{"formula": "RbPaN2", "sg": "R-3m", "xc": "r2SCAN shifted to the HSE06 gap", "refractive index at 589 nm (across c)": 2.62, "refractive index at 589 nm (along c)": 2.23}
{"formula": "Cs2ZrI2Br4", "sg": "I4/mmm", "xc": "r2SCAN+rVV10 shifted to the HSE06 gap", "refractive index at 589 nm (across c)": 2.05, "refractive index at 589 nm (along c)": 2.15}
{"formula": "C10H10N2NaO4ReS2", "sg": "P-1", "xc": "r2SCAN+rVV10 shifted to the HSE06 gap", "refractive index at 589 nm (at 27° from a)": 1.77, "refractive index at 589 nm (at 38° from b)": 2.03, "refractive index at 589 nm (nearly perpendicular to the ab plane)": 2.15}
{"formula": "Cs2NaGdP2", "sg": "Ibam", "xc": "r2SCAN+rVV10 shifted to the HSE06 gap", "refractive index at 589 nm (along a)": 2.65, "refractive index at 589 nm (along b)": 2.70, "refractive index at 589 nm (along c)": 3.07}